Computed values

Within RPBE ΔSCF on r2SCAN+rVV10 geometries, a surface Ta atom (bonded to 5 N, and to Cl and Mo of the adsorbate; 0.4 Å below the adsorbate-free surface's top heavy atom; one of 2 alike) beside intact adsorbed MoCl5 on distorted cubic TaN(100) without adsorbates (0.65 nm⁻² coverage) (remark: its lab check passed, but had no case like this; the thin slab distorts; the surface is metastable, as it has a lower form; may be in another magnetic state; the slab is probably too thin, so it may be 0.4 eV off) is found to have a ΔBE(Ta 4f7/2) vs. the substrate peak of 0.04 eV.
Within PBEsol ΔSCF on r2SCAN+rVV10 geometries, a Ta atom (bonded to 4 N, and to Si of the surface) of intact adsorbed Ta(NtBu)(NEt2)3 on clean Si(100)-p(2×2) with buckled dimers (0.42 nm⁻² coverage) (remark: not checked against measurements; at best metastable, as a reacted form is lower; less sure, as electrons probably drifted into a level that the hole pulls down; less sure for a transition metal in a compound) is found to have a core-level Ta 4f7/2 binding-energy shift (relative to Ta bonded to 4 N in gaseous Ta(NtBu)(NEt2)3) of 0.73 eV.